Calculated properties

Ir3CaGe2 (P6/mmm), 193Ir Mössbauer resonance / r2SCAN / δIS (Ir, rel. to Ir metal): -0.61 mm/s
Pt3IrLa2Sb4 (P-4m2), 193Ir Mössbauer resonance / r2SCAN / δIS (Ir, rel. to Ir metal): -1.03 mm/s
IrK3Br6 (P21/c), 193Ir Mössbauer resonance / r2SCAN+rVV10 / δIS (Ir, rel. to Ir metal): -2.07 mm/s
IrFe3Sr4O12 (P4/m), 193Ir Mössbauer resonance / r2SCAN / δIS (Ir, rel. to Ir metal): 0.77 mm/s
IrFe2Si (F-43m), 193Ir Mössbauer resonance / r2SCAN / δIS (Ir, rel. to Ir metal): 0.31 mm/s / quadrupole splitting ΔEQ of Ir: 0.00 mm/s
TiNi4Ir (C2/m), 193Ir Mössbauer spectrum / r2SCAN / δIS (Ir, rel. to Ir metal): 1.27 mm/s
IrNi (R-3m), 193Ir Mössbauer resonance / r2SCAN / δIS (Ir, rel. to Ir metal): 0.70 mm/s
BiIrSb (P21/c), 193Ir Mössbauer resonance / r2SCAN / δIS (Ir, rel. to Ir metal): -0.57 mm/s
PtIrNb14 (Cmmm), 193Ir Mössbauer resonance / r2SCAN / δIS (Ir, rel. to Ir metal): 1.68 mm/s
IrRhScSi2 (I-4m2), 193Ir Mössbauer resonance / r2SCAN / δIS (Ir, rel. to Ir metal): 0.12 mm/s
Au2IrSc4 (R-3m), 193Ir Mössbauer resonance / r2SCAN / δIS (Ir, rel. to Ir metal): 1.61 mm/s
Ir2ZnS4 (Fd-3m), 193Ir Mössbauer resonance / r2SCAN / δIS (Ir, rel. to Ir metal): -0.56 mm/s
IrZrCaO6 (P-31c), 193Ir Mössbauer resonance / r2SCAN / δIS (Ir, rel. to Ir metal): 0.79 mm/s
InIr4La (F-43m), 193Ir Mössbauer resonance / r2SCAN / δIS (Ir, rel. to Ir metal): 0.57 mm/s
InIr6La12 (Im-3), 193Ir Mössbauer resonance / r2SCAN / δIS (Ir, rel. to Ir metal): 2.58 mm/s
Sn3Pd2IrLa3 (P-62m), 193Ir Mössbauer resonance / r2SCAN / δIS (Ir, rel. to Ir metal): -0.11 mm/s